Computed values

crystal & symmetry & system & functional & result \\
\hline
Suzuki-type Li6MgBr8 & Fm-3m & - & Boltzmann equation in r²SCAN & mean relative phonon linewidth at room temperature (r2SCAN) 24.7 % \\
Gd3AlO & Pm-3m & - & Boltzmann equation in r²SCAN & mean relative phonon linewidth at room temperature (r2SCAN) 0.8 % \\
Hg3SeS2 & Cc & - & Boltzmann equation in r²SCAN & mean relative phonon linewidth at room temperature (r2SCAN) 13.7 % \\
pyrochlore Y2Hf2O7 & Fd-3m & - & Boltzmann equation in r²SCAN & mean relative phonon linewidth at room temperature (r2SCAN) 15.6 % \\
Ag2HgSnTeSe3 & Cm & - & Boltzmann equation in r²SCAN & mean relative phonon linewidth at room temperature (r2SCAN) 9.4 % \\
CaCuSF & P4/nmm & - & Boltzmann equation in r²SCAN & mean relative phonon linewidth at room temperature (r2SCAN) 8.1 % \\
Sc2SiSe & Cmcm & - & Boltzmann equation in r²SCAN & mean relative phonon linewidth at room temperature (r2SCAN) 0.6 % \\
Pb2WO5 & C2/m & - & Boltzmann equation in r²SCAN & mean relative phonon linewidth at room temperature (r2SCAN) 20.8 % \\
Hg4CdSe5 & I-4m2 & - & Boltzmann equation in r²SCAN & mean relative phonon linewidth at room temperature (r2SCAN) 9.8 % \\
KGaH4 & Pnma & - & Boltzmann equation in r²SCAN & mean relative phonon linewidth at room temperature (r2SCAN) 27.0 % \\
MgHfN2 & I41/amd & - & Boltzmann equation in r²SCAN & mean relative phonon linewidth at room temperature (r2SCAN) 1.6 % \\
BaCu2Te2 & Pnma & - & Boltzmann equation in r²SCAN & mean relative phonon linewidth at room temperature (r2SCAN) 12.3 % \\
vacancy-ordered double perovskite Rb2SnCl6 & Fm-3m & - & Boltzmann equation in r²SCAN & mean relative phonon linewidth at room temperature (r2SCAN) 16.3 % \\
Ge3Te4 & C2/m & temperature: 300 & Boltzmann equation in r²SCAN+rVV10 & mean relative phonon linewidth at room temperature (r2SCAN) 4.1 %; relative coherence contribution to the lattice thermal conductivity at room temperature (r2SCAN) 6.69 % \\
NaGaH4 & Cmcm & - & Boltzmann equation in r²SCAN & mean relative phonon linewidth at room temperature (r2SCAN) 23.5 % \\
Cs2GeF6 & Fm-3m & - & Boltzmann equation in r²SCAN & mean relative phonon linewidth at room temperature (r2SCAN) 15.7 % \\
RbLiMoO4 & Cc & - & Boltzmann equation in r²SCAN & mean relative phonon linewidth at room temperature (r2SCAN) 14.0 % \\
Y2PtSe & P63/mmc & temperature: 300 & Boltzmann equation in r²SCAN & mean relative phonon linewidth at room temperature (r2SCAN) 1.1 %; proportion of κ_L due to wave-like phonon tunnelling at room temperature (Boltzmann equation, r2SCAN) 2.36 % \\
Ag3SnTe3 & R-3 & - & Boltzmann equation in r²SCAN & mean relative phonon linewidth at room temperature (r2SCAN) 13.3 % \\
Y3VO6 & Cmc21 & temperature: 300 & Boltzmann equation in r²SCAN & mean relative phonon linewidth at room temperature (r2SCAN) 2.2 %; proportion of κ_L due to wave-like phonon tunnelling at room temperature (Boltzmann equation, r2SCAN) 10.84 % \\
Er2Ti2O7 & Fd-3m & - & Boltzmann equation in r²SCAN & mean relative phonon linewidth at room temperature (r2SCAN) 24.3 % \\
BaGa2O4 & P63 & - & Boltzmann equation in r²SCAN & mean relative phonon linewidth at room temperature (r2SCAN) 9.4 % \\
La2AlTe & C2/m & temperature: 300 & Boltzmann equation in r²SCAN & mean relative phonon linewidth at room temperature (r2SCAN) 4.1 %; proportion of κ_L due to wave-like phonon tunnelling at room temperature (Boltzmann equation, r2SCAN) 6.26 % \\
Ag2HgGeTeS3 & Cm & - & Boltzmann equation in r²SCAN & mean relative phonon linewidth at room temperature (r2SCAN) 9.7 % \\
AuSbF6 & R-3 & temperature: 300 & Boltzmann equation in r²SCAN & mean relative phonon linewidth at room temperature (r2SCAN) 47.7 % \\
Mg2MnF6 & P42/mnm & temperature: 300 & Boltzmann equation in r²SCAN & mean relative phonon linewidth at room temperature (r2SCAN) 1.8 %; proportion of κ_L due to wave-like phonon tunnelling at room temperature (Boltzmann equation, r2SCAN) 7.74 % \\
LuAl3C3 & Pbca & temperature: 300 & Boltzmann equation in r²SCAN & mean relative phonon linewidth at room temperature (r2SCAN) 4.9 %; proportion of κ_L due to wave-like phonon tunnelling at room temperature (Boltzmann equation, r2SCAN) 12.25 % \\
Hg3Se2S & Cc & - & Boltzmann equation in r²SCAN & mean relative phonon linewidth at room temperature (r2SCAN) 14.9 % \\
KBH4 & P42/nmc & - & Boltzmann equation in r²SCAN & mean relative phonon linewidth at room temperature (r2SCAN) 30.0 % \\
hexagonal GdInO3 & - & - & Boltzmann equation in r²SCAN & mean relative phonon linewidth at room temperature (r2SCAN) 1.9 % \\
KGdS2 & R-3m & - & Boltzmann equation in r²SCAN & mean relative phonon linewidth at room temperature (r2SCAN) 1.6 % \\
Hf4PdC3 & P63/mmc & temperature: 300 & Boltzmann equation in r²SCAN & mean relative phonon linewidth at room temperature (r2SCAN) 1.4 % \\